Computed values

Compound, Case, Theory, Remark, Result
RuCl2(CO)3* → RuCl(CO)3* + Cl* on Al-terminated RuAl(100) with 14.9 Al/nm² preadsorbed, simulation cell of 1.07 nm² in the surface plane, harmonic transition-state theory on RPBE//rev-vdW-DF2, "the layer is metastable; a lower path, on which other bonds change too, may exist; may be too fast, as any rise to the separated fragments isn't counted", base-10 logarithm of the reactive sticking coefficient at 300 °C 0.0
reaction AlH(CH3)2* → Al(CH3)2* + H* on Al-terminated γ-TiAl(110) precovered with 7.3 Br per nm², simulation cell of 1.37 nm² in the surface plane, harmonic transition-state theory on r²SCAN+rVV10//rev-vdW-DF2, "the same calculation in rev-vdW-DF2 missed its lab check on clean surfaces' barriers; the layer has a lower arrangement that the search missed; the barrier may be too high, as the path starts above the reactants' lowest state; the saddle has no imaginary mode on a rigid slab; the surface itself rearranges; may include a further rebuilding of the surface; any barrier to entering the layer is left out; the slab's lower magnetic state isn't used", "log10 of the reactive sticking coefficient at 300 °C, neglecting site blocking by the layer -0.1"